DFT results

Q: What does GGA-PBE give for a freestanding sheet of niobium tin platinum sulfide (NbSnPtS₆) (space group Cm) (2L)?
A: The density of states within about 0.2 eV of the Fermi energy is 0.363 states/eV per atom.